With r2SCAN meta-GGA, we obtain for a Zn atom (bonded to 5 O; 3.46 Å from the defect) at an O vacancy (charge +2; the missing O was bonded to 1 In and 2 Zn; nearest metals In at 2.2 Å, Zn at 2.4 Å, Zn at 2.5 Å, Ga at 2.7 Å and Ga at 2.8 Å) in amorphous InGaZnO4 (remark: not checked against measurements; a learned potential made the glass; without the cell's charged background, about 0.2 eV higher per unit of positive charge; with the core hole its sign may differ) an initial-state Zn 1s core-level binding energy shift relative to the Zn average in the defect-free film of -0.14 eV and an initial-state contribution to the Zn 1s binding energy shift, referenced to the same atom with no defect present of -0.18 eV.